DFT results

Q: What does r2SCAN+rVV10 give for the band of the Si-N stretch of NH2 bonded to Si (mixed with the motion of the slab's own bonds; 6 modes per cell) on amorphous Si<sub>3</sub>N<sub>4</sub> with 4.3 NH<sub>2</sub>/nm² and 4.3 NH/nm² (1.2 nm² surface cell) (remark: such values missed their lab check in r2SCAN+rVV10; one small patch, and a learned potential made the glass)?
A: The intensity-weighted ⟨ν̃_harm⟩ is 805 cm^-1 and the harmonic frequency with H replaced by D is 743 cm^-1.

Q: What does r2SCAN+rVV10 give for the band of the antisymmetric deformation of BH3 bonded to Si (the lower in wavenumber of 2 such; one mode per cell) at the reacting site after the step B2H6(g) → BH3* + BH3(g) (at two neighbouring top atoms (bare Si and bare Si)) on otherwise H-covered Si(111) (1.2 nm² cell) (remark: the product may have lower forms)?
A: The harmonic vibrational frequency is 1053 cm^-1 and the harmonic frequency with H replaced by D is 768 cm^-1.

Q: What does PBEsol give for the band of the O-H stretch of OH bonded to Si (2 modes per cell) at the reacting site after the step O-Hf(C5H5)2Cl* + H2O → O-Hf(C5H5)2(OH)* + HCl (earlier: HfCp2Cl2 binds at O-H and loses Cl as HCl) on OH-terminated α-cristobalite SiO<sub>2</sub>(101) with 4.9 single Si-OH groups per nm² (1.6 nm² surface cell) (remark: such values missed their lab check in r2SCAN+rVV10; another conformer than in r2SCAN+rVV10; the product may have lower forms)?
A: The intensity-weighted ⟨ν̃_harm⟩ is 3714 cm^-1.

Q: What does r2SCAN give for the Mg<sub>Hf</sub>–N<sub>O</sub> pair in HfO<sub>2</sub> (Pca2<sub>1</sub>, #29) (charge +3, at a 3-fold site of O, C1 symmetry, local vibrational mode: the 2nd highest of 3, an asymmetric O-N-O stretch) (remark: its lab check passed, but had no case like this)?
A: The harmonic frequency is 1243 cm^-1 and the localised-mode wavenumber in the harmonic approximation for ¹⁵N rather than ¹⁴N on the defect's N site is 1217 cm^-1.

Q: What does RPBE at r2SCAN's lattice give for the Cl<sub>Se</sub>–N<sub>Se</sub> pair in ZnSe (charge 0, Cs symmetry, local vibrational mode: the highest of 4, mainly a stretch of Zn-N)?
A: The ω<sub>harm</sub> (64-site cell, 1 k-point) is 577 cm^-1.

Q: What does rev-vdW-DF2 give for the band of the wag of SiH2 bonded to two O (mixed with the antisymmetric Si-O stretch of O bonded to Ga and Si; one mode per cell) at the reacting site after the step O-H* + O-SiH2(NEt2)* → (O)2SiH2* + HNEt2 (earlier: SiH2(NEt2)2 binds at O-H and loses NEt2 as HNEt2) on amorphous InGaZnO4 with 6.9 OH per nm² (1.2 nm² cell) (remark: such values missed their lab check in r2SCAN+rVV10; one small patch, and a learned potential made the glass; the product may have lower forms)?
A: The harmonic vibrational frequency is 899 cm^-1.

Q: What does r2SCAN give for the Zr<sub>La</sub>–H<sub>i</sub> pair in A-La<sub>2</sub>O<sub>3</sub> (charge 0, C1 but nearly Cs symmetry, local vibrational mode: the 4th highest of 5, mostly of atoms other than the defect's H) (remark: its lab check passed, but had no case like this; the structure may be metastable in r2SCAN)?
A: The harmonic frequency is 602 cm^-1.

Task: estimate the PBEsol result for the band of the C-C stretch of CH2 bonded to C and Ru (mixed with the C-C stretch of CH3 bonded to C; the lower in wavenumber of 2 such; one mode per cell) at the reacting site after the step Ru(dmbd)(CO)3 → Ru(dmbd)(CO)2* + CO (dmbd = 2,3-dimethylbutadiene) on (0001)-oriented α-Al<sub>2</sub>O<sub>3</sub> with a hydroxylated surface (15.3 bridging OH sites/nm²) (1.4 nm² surface cell) (remark: such values missed their lab check in r2SCAN+rVV10; the product may have lower forms).
Answer: harmonic vibrational frequency 1264 cm^-1

Q: What does PBEsol give for the band of the Ge-Si stretch of Si bonded to three C and Ge (mixed with the motion of the slab's own bonds; one mode per cell) at the reacting site after the step SiMe3(NMe2) → SiMe3* + NMe2* on bare buckled-dimer Ge(100)-p(2×2) surface (1.3 nm² surface cell) (remark: the product may have lower forms)?
A: The harmonic vibrational frequency is 330 cm^-1.

Q: What does HSE06 at r2SCAN's lattice give for the Be<sub>Ga</sub>–Si<sub>Ga</sub> pair in GaN (charge 0, Cs symmetry, local vibrational mode: the highest of 9, mainly a stretch of N-Si)?
A: The harmonic frequency is 817 cm^-1.